Calculated properties

## Li2TaVO6 (space group R-3)
PBEsol results
formation energy per atom: -2.53 eV atom⁻¹

## rhombohedral MgZn4S4Se (space group R3m)
PBEsol results
formation energy per atom: -0.89 eV atom⁻¹

## SrZrO3 (space group P4/mbm)
PBEsol results
formation energy per atom: -3.38 eV atom⁻¹
experimental value: SrZrO3 (Pnma): formation enthalpy -422.6 kcal/mol (298 K)

## In2Al2SbPAs2 (space group P1), P1 order with 56% unlike pairs
r2SCAN results
formation energy per atom: -0.42 eV atom⁻¹

## monoclinic RbK2MnO3 (space group C2/m)
PBE+U results
formation energy per atom: -1.67 eV atom⁻¹

## orthorhombic Cu2InSb (space group Pmma)
PBE results
formation energy per atom: 0.01 eV atom⁻¹

## rhombohedral ScInN2 (space group R-3m)
PBE results
formation energy per atom: -0.77 eV atom⁻¹

## 3R beta-CuCNS (space group R3m)
PBEsol results
formation energy per atom: 0.14 eV atom⁻¹

## hexagonal WAsBr (space group P-6m2)
rev-vdW-DF2 results
formation energy per atom: 0.15 eV atom⁻¹

## rhombohedral AsSbSeTe2 (space group R3m)
PBE+D3(BJ) results
formation energy per atom: -0.12 eV atom⁻¹

## monoclinic ZrMoSi4 (space group P2)
PBEsol results
formation energy per atom: -0.59 eV atom⁻¹

## SnGe (space group F-43m)
AM05 results
formation energy per atom: 0.02 eV atom⁻¹

## hexagonal HfSiC2 (space group P6_3mc)
PBEsol results
formation energy per atom: -0.06 eV atom⁻¹

## rhombohedral NaAuClBr (space group R3m)
PBE results
formation energy per atom: -0.84 eV atom⁻¹

## Ga3InSb4 (space group P3m1)
PBE results
remark: doubtful: it includes the strain energy of another functional's geometry
formation energy per atom: -0.13 eV atom⁻¹

## rhombohedral SnGe4STe4 (space group R3m)
r2SCAN results
remark: doubtful: it includes the strain energy of another functional's geometry
formation energy per atom: -0.09 eV atom⁻¹

## monoclinic Pb2Si2Se3Te3 (space group Cm)
r²SCAN+rVV10 results
remark: doubtful: it includes the strain energy of another functional's geometry
formation energy per atom: -0.19 eV atom⁻¹

## AlNbCo6 (space group P4/mmm)
PBEsol results
remark: doubtful: it includes the strain energy of another functional's geometry
formation energy per atom: -0.19 eV atom⁻¹

## tetragonal bismuth orthotantalate (space group I4_1/a)
PBE results
formation energy per atom: -2.20 eV atom⁻¹

## W2Ta (space group Fmmm)
PBE results
formation energy per atom: -0.07 eV atom⁻¹

## tetragonal Sc3Ti2N3O4 (space group I-4m2)
SevenNet-l3i5 (machine-learned potential) results
formation energy per atom: -2.20 eV atom⁻¹

## WTeSe, 2D sheet
r²SCAN+rVV10 results
remark: doubtful: it includes the strain energy of another functional's geometry
formation energy per atom: -0.25 eV atom⁻¹

## MoP (space group Fm-3m)
LDA results
remark: doubtful: it includes the strain energy of another functional's geometry
formation energy per atom: -0.08 eV atom⁻¹

## rhombohedral Cd2Zn5S6Se (space group R3m)
SevenNet-l3i5 (machine-learned potential) results
formation energy per atom: -0.73 eV atom⁻¹

## rhombohedral YAlN2 (space group R-3m)
PBEsol results
remark: doubtful: it includes the strain energy of another functional's geometry
formation energy per atom: -1.42 eV atom⁻¹

## trigonal Ti2SSe2Te (space group P3m1)
r2SCAN results
remark: doubtful: it includes the strain energy of another functional's geometry
formation energy per atom: -1.10 eV atom⁻¹

## TaNbP2O10 (space group Pm)
PBEsol results
formation energy per atom: -2.15 eV atom⁻¹

## Ce2RuFeSi2 (space group P-4m2)
PBEsol results
formation energy per atom: -0.66 eV atom⁻¹

## trigonal YSc2N3 (space group P-3m1)
PBEsol results
formation energy per atom: -1.95 eV atom⁻¹

## CoPtNi2 (space group C2/m)
PBEsol results
remark: doubtful: it includes the strain energy of another functional's geometry
formation energy per atom: 0.00 eV atom⁻¹

## orthorhombic CdZnSiO4 (space group Imma)
LDA results
formation energy per atom: -2.06 eV atom⁻¹

## tetragonal RbLaSn2O6 (space group I-42m)
PBEsol results
formation energy per atom: -2.17 eV atom⁻¹